Calculations on the reaction Hf(OtBu)4 → Hf(OtBu)3* + OtBu* (Hf(OtBu)4 = tetrakis(tert-butoxo)hafnium) at a full inhibitor layer of butanal (bound by butanal → C4H7O* + ½ H2; 3.8 per nm²), less one molecule per cell, on bare Ru(0001) surface (A = 1.57 nm² per cell) with r2SCAN+rVV10 (remark: not checked against measurements; an unconfirmed saddle; the inhibitors move aside, over an unknown barrier) yield a saddle-point energy relative to the isolated reactants of 0.92 eV, a transition-state energy relative to the adsorbed state of 2.18 eV and a transition-state energy difference between the inhibited and uninhibited surfaces (inhibited − uninhibited, each at its best site) of 3.36 eV.
Calculations on the reaction [C4H9O3P]H* + RuO4 → [C4H9O3P]ORuO2(OH)* at a full inhibitor layer of butylphosphonic acid (bound by BuPO3H2 + OH* → PC4H10O3* + H2O; 3.4 per nm²), less one molecule per cell, on a-SiO2 with an OH site density of 4.1 sites/nm² (A = 1.45 nm² per cell) with rev-vdW-DF2//r2SCAN+rVV10 (remark: not checked against measurements; one patch of a glass that a learned potential made; the slab has a lower form) yield a saddle-point energy relative to the isolated reactants of 0.63 eV, a transition-state energy relative to the adsorbed state of 1.09 eV and an energy of the adsorbed products relative to the separated reactants of -0.97 eV.
With optB88-vdW//r2SCAN+rVV10, we obtain for the reaction [C4H7O]* + Mo(PhEt)2 → [C4H7O]Mo(PhEt)* + PhEt (Mo(PhEt)2 = bis(ethylbenzene)molybdenum) at a full inhibitor layer of butanal (bound by butanal → C4H7O* + ½ H2; 4.0 per nm²), less one molecule per cell, on bare W(110) surface (A = 1.48 nm² per cell) (remark: not checked against measurements; from a constrained structure, not a true saddle; the true top may be higher) a saddle-point energy relative to the isolated reactants of 0.56 eV and a transition-state energy relative to the adsorbed state of 1.81 eV.
With r2SCAN+rVV10, we obtain for the etch step (*N)2SnF2 + HCl(g) → (*N)SnClF2 + *NH (HCl breaking the Sn-N back bond; once the site has reacted with 1 HF; Sn in place of the reacting Si atom; the site also has a dative bond to *NH2) on β-Si3N4(0001) with 6.0 × 10¹⁴ NH2/cm² and 6.0 × 10¹⁴ NH/cm² (simulation cell of 1.50 nm²) (remark: this method missed its lab check on barriers; a higher saddle may lie on the way) a ΔETS vs. isolated reactants of 1.89 eV and a ΔE‡_rev (from an intermediate) of 2.45 eV.